Calculated properties

compound, symmetry, method, density of states within about 0.2 eV of the Fermi level [states/eV per atom], shear modulus (Hill average) [GPa], Young's modulus (Hill average) [GPa], elastic constant C11 [GPa], elastic constant C12 [GPa], elastic constant C13 [GPa]
VCrIr3Mn3, P-6m2, DFT (PBEsol), 1.295, 167.6, 428.8, 549.3, 226.0, 193.8